Within r²SCAN, La3Ru2Ga3 (C2/m) is found to have a DOS within ~0.2 eV of E_F of 0.569 states/eV per atom.
Within rSCAN, ZrRuSb (#157) is found to have a DOS within ~0.2 eV of E_F of 0.442 states/eV per atom.